Calculations on Ni on Pt's site beside a vacancy of Se in free-standing monolayer 1T-PtSe2 with hybrid DFT (HSE06) (remark: such sites, shapes and spins missed their lab check) yield a Bader charge on Ni (q = -1) of 0.60 e, a Ni–Se bond length to the nearest neighbor (q = -2) of 2.48 angstrom and a Bader charge on Ni (q = -2) of 0.73 e.

With DFT (r2SCAN), we obtain for a Ni_{Nb} center in B-Nb2O5 (remark: this charge state isn't settled) a Bader charge on Ni for defect charge state q = -1 of 1.64 e, a Bader charge on Ni for defect charge state q = -2 of 1.56 e and a Bader charge on Ni for defect charge state q = -3 of 1.41 e.